Simulation summary

Calculations on ruthenium substituting for cobalt at the coincidence interface between Si-terminated CoSi₂(111) and N-terminated WC-type TaN(0001) (areal solute density 1/0.86 nm⁻², commensurate 7:12 surface cells, θ = 10.9°, ε(TaN) = -2.2%, -2.2%) with RPBE (remark: not checked against measurements; an idealized interface, with no sites tried inside the TaN; a lower structure may exist; the clean interface may be only metastable) yield an E_seg,min (from a substitutional site in bulk CoSi₂, negative if bound) of -1.02 eV.
Calculations on Cu substituting for Si at the coincidence interface of Si-terminated CoSi2(111) with Ru(0001) (one solute atom per 0.86 nm², matched at 7:13 surface cells, rotated by 5.2°, Ru strained by 2% and 2%) with r2SCAN (remark: not checked against measurements; an idealized interface, with no sites tried inside the Ru) yield an E_seg,min (from a substitutional site in bulk CoSi₂, negative if bound) of -0.49 eV.
With r2SCAN, we obtain for P substituting for Co at the coincidence interface of Si-terminated CoSi2(111) with N-terminated wurtzite AlN(000-1) (areal solute density 1/1.10 nm⁻², commensurate 9:13 surface cells, θ = 13.9°, ε(AlN) = 0.7%, 0.7%) (remark: not checked against measurements; an idealized interface, with no sites tried inside the AlN) an E_seg,min (from a substitutional site in bulk CoSi₂, negative if bound) of -0.34 eV.
With rev-vdW-DF2, we obtain for ruthenium substituting for Si at the coincidence-matched interface of Si-terminated CoSi₂(111) and two sheets of graphene (1.10 nm² per solute atom, 3:7 coincidence of surface unit cells, 10.9° in-plane rotation, strain in graphene of 0.1% and 0.1%) (remark: not checked against measurements; an idealized interface, with no sites tried inside the graphene; the solute relaxes over 1 Å off that site) an E_seg,min (from a substitutional site in bulk CoSi₂, negative if bound) of -0.44 eV.